First-principles data

Calculations on gaseous ScH(NMe2)2⁺ (doublet, cation of: bis(dimethylamido)hydridoscandium) with ωB97X-D3(BJ) yield a Hirshfeld partial charge on scandium of 0.79 e, a Hirshfeld charge of the monatomic H ligand on the Sc center of -0.22 e, a minimum q_Hirshfeld among the NMe₂ ligands of 0.00 e, a most positive Hirshfeld partial charge on a single N(CH3)2 ligand of 0.43 e, a Hirshfeld spin population on the Sc atom of 0.04 and a Hirshfeld spin on the terminal H bound directly to the central Sc of 0.00.
Calculations on gaseous ScCl3(PMe3) (name: trichloro(trimethylphosphine)scandium) with ωB97X-D3(BJ) yield a Hirshfeld partial charge on scandium of 0.43 e, a charge on each chlorine atom by Hirshfeld partitioning of -0.27 e and a Hirshfeld group charge on the Me3P ligand of 0.39 e.
Calculations on gaseous ScCl3(NMe3)⁻ (doublet, anion of: trichloro(trimethylamine)scandium) with ωB97X-D3(BJ) yield a Hirshfeld partial charge on scandium of 0.16 e, a lowest Hirshfeld partial charge on any Cl atom of -0.43 e, a max. Hirshfeld charge on one Cl atom of -0.40 e, a net Hirshfeld charge on the coordinated trimethylamine of 0.07 e, a Hirshfeld spin population on the Sc atom of 0.86 and a minimum Hirshfeld spin population on any Cl atom of 0.02.
With ωB97X-D3(BJ), we obtain for gaseous ScCp2(SiH3)⁻ (doublet, anion of: bis(cyclopentadienyl)(silyl)scandium) a Hirshfeld partial charge on scandium of 0.21 e, a least positive Hirshfeld charge on one cyclopentadienyl ligand of -0.38 e, a most positive Hirshfeld charge on one cyclopentadienyl ligand of -0.37 e, a q_Hirshfeld(SiH3) of -0.46 e, a Hirshfeld spin population on the Sc atom of 0.72 and a Hirshfeld spin population on each cyclopentadienyl ligand of 0.13.
Calculations on gaseous ScCp2H⁻ (doublet, anion of: bis(cyclopentadienyl)hydridoscandium) with ωB97X-D3(BJ) yield a Hirshfeld partial charge on scandium of 0.16 e, a least positive Hirshfeld charge on one cyclopentadienyl ligand of -0.44 e, a most positive Hirshfeld charge on one cyclopentadienyl ligand of -0.43 e, a Hirshfeld charge of the monatomic H ligand on the Sc center of -0.28 e, a Hirshfeld spin population on the Sc atom of 0.72 and a Hirshfeld spin population on each cyclopentadienyl ligand of 0.14.